Formula	Symmetry	Case	Theory	Remark	Result
interstitial Rh in amorphous Al$_3$O$_3$N	-	defect charge -1, E$_F$ at mid-gap, mean over cells (lowest-energy site in each)	HSE06 on r2SCAN geometries	not checked against measurements; a learned potential made the glass	formation energy with μ_Rh set to the energy of an isolated Rh atom -0.90 eV
α-cristobalite SiO2(101) with 4.9 single silanols per nm²	-	band of the Si-O stretch of OH bonded to Si (mixed with the bend of OH bonded to Si; motion of the slab's own bonds; 5 modes per cell) at the reacting site after the step Ta-O-H* + HfCl4 → Ta-O-HfCl3* + HCl (earlier: TaCl5 binds at O-H and loses Cl as HCl, then H2O replaces the grafted group's Cl with OH, releasing HCl (four times)), 1.6 nm² cell	r2SCAN+rVV10	such values missed their lab check in r2SCAN+rVV10; the product may have lower forms	harmonic band position averaged over modes with intensities as weights 934 cm-1; harmonic frequency with H replaced by D 923 cm-1
bare Cu(111)	-	band of the skeletal bend at NH bonded to C and two Cu (mixed with the bend of NH bonded to C and two Cu; one mode per cell) at the reacting site after the step aniline → NHPh* + H* (aniline dissociates at a bond to H), 0.9 nm² cell	PBEsol	not checked against measurements; the product may have lower forms	IR intensity per cell with the field normal to the surface 1.1 km/mol
reaction Ru(Me-amd)2(CO)2* + O* → Ru(CH3NC(CH3)NCH2)(Me-amd)(CO)2* + OH* on Ru(0001) precovered with 7.5 O per nm²	-	1.59 nm² cell, Me-amd: N,N'-dimethylacetamidinate	optB88-vdW//rev-vdW-DF2	the same calculation in rev-vdW-DF2 missed its lab check on clean surfaces' barriers	activation energy E$_a$ (reference: reactants adsorbed separately) 1.71 eV
α-gallium(III) nitride	-	F interstitial adjacent to a Mn-for-Ga substitution (F$_{i}$–Mn$_{Ga}$), charge 0, spin 3/2, about Cs symmetry, nucleus: Ga with 4 N at 1.94 to 1.98 Å, 3.22 Å from the atom with the most spin, mean of 2 alike	PBEsol on HSE06 geometries	-	⁶⁹Ga quadrupolar coupling constant C$_Q$ 8.54 MHz; spin density integrated over the atom's Voronoi cell 0.010 electrons
otherwise H-covered AlN(0001) surface	-	reaction SiH2Cl2(g) + NH2* → NH(SiH2Cl)* + HCl(g) (exchange with a surface group; the molecule's Si atom gives one of its own H atoms to the leaving group, and takes the surface's) at a surface Al atom, H on three top atoms in four, a neighbouring Al bears H, 1.00 nm² cell	HSE06-D3(BJ)//r2SCAN+rVV10	not checked against measurements; the surface rearranged as it relaxed	reaction energy with reactants and products at infinite separation -0.25 eV
diffusion of the interstitial N along the (112)[1-10] symmetric tilt grain boundary in θ-CuAl2	-	-	r²SCAN	not checked against measurements; some host atoms leave their sites in the lowest form	[1$\bar{1}$0] migration barrier 1.93 eV; [11$\bar{1}$] migration barrier 1.93 eV; lowest-direction migration energy relative to bulk 0.16 eV; migration barrier in the easiest direction minus the bulk's, plus the segregation energy 0.09 eV
an adlayer of Cp on Si/Ti-terminated C54-TiSi2(131) (axes a < b < c)	-	1.84 nm² cell	r2SCAN+rVV10//rev-vdW-DF2	not checked against measurements; a forced packing, past saturation	average formation energy per adsorbate at a coverage of 5.4 nm⁻², relative to gas-phase CH$_4$ and H$_2$ 6.42 eV
rutile stannic oxide	-	In-for-Sn substitution adjacent to a Ga-for-Sn substitution (In$_{Sn}$–Ga$_{Sn}$), minimum-energy configuration at every charge state	DD-r2SCAN	the pair may not be bound; not checked against measurements	relaxation volume of the defect with charge -2, electron chemical potential at the VBM 1.1 Å3; ΔV$_{rel}$ (q = -2, E$_F$ = E$_C$) -16.1 Å3; change in formation energy per unit tensile biaxial strain in the (001) plane for charge state -2 with the Fermi level at the valence band maximum -39 meV/%; dE_f/dε (uniaxial stress ∥ [100], tensile ε > 0, q = -2, E$_F$ = E$_{VBM}$) -8 meV/%
ZB indium(III) phosphide	-	Nb-for-In substitution (Nb$_{In}$), minimum-energy configuration at every charge state	r²SCAN	-	diagonal component of the isotropic elastic dipole tensor, P$_{11}$ = P$_{22}$ = P$_{33}$ (charge state +2, E$_F$ at VBM, positive for lattice expansion) 0.4 eV
a-HfO$_2$ (6.7 OH/nm²)	-	reaction O-TiCl3* + H2O → O-TiCl2(OH)* + HCl (co-reactant's ligand exchange; following O-H* + TiCl4 → O-TiCl3* + HCl; the grafted Ti is bonded to one O and one OH of the surface), 1.19 nm² supercell	r2SCAN+rVV10	one patch of a glass that a learned potential made	length of the newly formed Ti–O bond in the product 1.98 angstrom
(0001)-oriented wurtzite Ga$_{0.67}$Sc$_{0.33}$N between shorted (110)-oriented tantalum electrodes	-	8 cation layers, ordered zigzag-chain alloy, bcc Ta electrodes lattice-matched to the film, monodomain	RPBE on r2SCAN+rVV10 geometries	not checked against measurements; the electrode is strained by up to 6.4%; an interface reacted; rough, as the potential in the film isn't linear	out-of-plane electric field E$_{film}$ (negative if opposed to the polarization P) -0.7 MV/cm
amorphous In-Ga-Zn-O (In:Ga:Zn = 2:3:1)	-	O atom (bonded to 1 In and 2 Ga; 3.67 Å from the defect) at an O vacancy (charge 0; the missing O was bonded to 2 In and 2 Ga; nearest metals In at 1.9 Å, Ga at 1.9 Å, Ga at 2.4 Å, In at 2.4 Å and In at 3.6 Å)	r²SCAN	such values missed their lab check; a learned potential made the glass	¹⁷O C_Q 5.59 MHz; quadrupolar asymmetry parameter η$_Q$ 0.36
carborundum	#186	brittle cleavage on a (0001) plane containing an interstitial hydrogen layer, 4H polytype, H coverage 6.1 nm⁻² (1 per 2 primitive cells of the plane), neutral cell, cleaved between atomic planes 1.89 Å apart, Si-terminated on one side and C-terminated on the other	r²SCAN	on a k-mesh that may miss the band edges	theoretical band gap at a rigid opening of 0.25 Å 0.00 eV; theoretical band gap at a rigid opening of 0.45 Å 0.00 eV; theoretical band gap at a rigid opening of 0.5 Å 0.00 eV; theoretical band gap at a rigid opening of 0.65 Å 0.00 eV; theoretical band gap at a rigid opening of 0.9 Å 0.00 eV; theoretical band gap at a rigid opening of 1.4 Å 0.00 eV
amorphous Ga-Zn mixed oxide with a molar Ga-to-Zn ratio of 1:2	-	O atom (bonded to 1 Ga and 3 Zn; to 1 Ga and 2 Zn without the defect; 3.87 Å from the defect) at interstitial H (charge -1; as a hydroxyl; nearest metals Zn at 2.4 Å, Zn at 2.5 Å, Zn at 2.6 Å, Zn at 2.6 Å and Ga at 3.2 Å)	LAK on r2SCAN geometries	such values missed their lab check; a learned potential made the glass; metals trap two of the electrons, and in HSE06 such forms are almost never as stable as charge +1; includes a lasting rearrangement of the glass	¹⁷O C_Q -2.37 MHz
bare (0001)-oriented β-Si$_3$N$_4$ surface	-	C atom (bonded to H and 2 C; C-C 1.38 to 1.42 Å) of intact adsorbed HfCp(NMe2)3, adsorbed at an areal density of 0.67/nm²	r2SCAN on r2SCAN+rVV10 geometries	the surface is metastable, as it has a lower form; partly dissociated, with a bond stretched by over 18%; at best metastable, as a reacted form is lower	initial-state Bader charge of C (no core hole) 0.01 e
rearranged form of bare monoclinic ZrO2(001), after adsorbing 8.4 HBr per nm²	-	removal of one surface atom as ZrBr4(g), 1.07 nm² cell	HSE06//r2SCAN+rVV10	not checked against measurements; a rebuilt layer, which a real surface needn't reach; an upper bound	removal energy at the easiest site found, with any ligands taken from the surface 1.55 eV
Ga$_2$O$_3$ in the amorphous state	-	O atom (bonded to 3 Ga; 3.83 Å from the defect) at an O vacancy holding two H (charge +2; as one H on metal and a hydroxyl; the missing O was bonded to 3 Ga; nearest metals Ga at 1.8 Å, Ga at 1.9 Å, Ga at 2.3 Å, Ga at 3.0 Å and Ga at 3.7 Å)	r²SCAN	not checked against measurements; a learned potential made the glass; without the cell's charged background, about 0.2 eV higher per unit of positive charge; with the core hole its sign may differ	ΔE$_B$(O 1s, initial state) with respect to the pristine-film O average 0.32 eV; O 1s binding energy shift without final-state effects, relative to the same atom in the absence of the defect 0.18 eV
Ni2Al3	P-3m1	free-standing 0.8 nm thick (11-20) film, 4 atomic layers, 300 K, current along [0001], by projection on atomic spheres	r²SCAN	-	fraction of the ballistic conductance carried by layer 1 from the top (Al/Ni) 27.6 %; fraction of the ballistic conductance carried by layer 2 from the top (Al/Ni) 22.4 %
amorphous In-Zn mixed oxide with a molar In-to-Zn ratio of 5:1	-	O atom (bonded to 4 In; 3.92 Å from the defect) at an O vacancy with one H 2.8 Å away (charge -1; as H on metal; the missing O was bonded to 2 In and 1 Zn; the metals nearest to the vacant site are In at 1.8 Å, Zn at 1.9 Å, In at 2.5 Å, Zn at 2.7 Å and In at 3.6 Å)	r²SCAN	such values missed their lab check; a learned potential made the glass; it may ionize in a larger cell; metals trap two of the electrons, and in HSE06 such forms are almost never as stable as charge +1	¹⁷O C_Q -4.39 MHz; quadrupolar asymmetry parameter η$_Q$ 0.39
hexagonal lanthanum(III) oxide	-	Co-for-La substitution (Co$_{La}$), charge +2, spin 3, about Cs symmetry, nucleus: O with 1 Co at 1.84 Å and 3 La at 2.40 Å, 1.84 Å from the atom with the most spin	DD-PBE0 on HSE06 geometries	a lower, rearranged state exists	a$_{iso}$(¹⁷O) -11.0 MHz; electron–nuclear dipolar coupling constant T for ¹⁷O (A∥ = A$_{iso}$ + 2T) -4.37 MHz; electric quadrupole interaction constant eQV_zz/h of O-17 -3.65 MHz; spin density integrated over the atom's Voronoi cell 0.335 electrons
purple gold	#225	Br at a vacancy trap on the Au sublattice, Br coordination: 8 Al, incl. E$_f$(V_Au) vs. elemental Au, Br source: HBr, H$_2$ released	PBEsol on rescaled r2SCAN geometries	not checked against measurements	solution energy without ZPE correction 3.28 eV; energy of solution corrected for zero-point vibrations using r2SCAN frequencies 3.26 eV
formation of Ru(CO)$_4$* and CO* from Ru(CO)$_5$* on the Al-terminated (100) face of RuAl precoated with aluminum at 14.9 at./nm²	-	surface cell area 1.61 nm²	harmonic transition-state theory on RPBE//rev-vdW-DF2	the surface itself rearranges; the layer is metastable; may be too fast, as any rise to the separated fragments isn't counted; further bonds break past the saddle	common logarithm of the reaction probability per molecule striking the surface from the gas at 300 °C -8.8
amorphous In-Zn mixed oxide with a molar In-to-Zn ratio of 1:5	-	Zn atom (bonded to 4 O; to 5 O without the defect; 3.90 Å from the defect) at interstitial H (charge -1; as H on metal; nearest metals Zn at 1.7 Å, Zn at 1.7 Å, Zn at 2.6 Å, In at 2.6 Å and In at 3.3 Å)	r²SCAN	such values missed their lab check; a learned potential made the glass; usually not the lowest form at this charge	⁶⁷Zn quadrupolar coupling constant C_Q -14.4 MHz; quadrupolar asymmetry parameter η$_Q$ 0.78